Computed values

According to r²SCAN, the Ca–Si complex (Ca_{Y}–Si_{Y}) in C-type yttrium oxide (charge 0, C1 symmetry, local vibrational mode: the 3rd highest of 4, mainly a stretch of O-Si) (remark: its lab check passed, but had no case like this) has a Δω_harm (²⁸Si→³⁰Si at defect Si) of -9.4 1/cm and a ¹⁶O → ¹⁸O isotope shift of the harmonic frequency for an O atom 1.69 Å from the defect Si atom of -15.5 1/cm.

According to r²SCAN, the Li–P complex (Li_{Ga}–P_{N}) in wurtzite gallium nitride (space group P6_3mc) (charge -2, C3v symmetry, local vibrational mode: the 6th highest of 7, 2-fold degenerate, in a phonon gap) (remark: its lab check passed, but had no case like this) has a Δω_harm (⁷Li → ⁶Li at the defect) of 6.6 1/cm.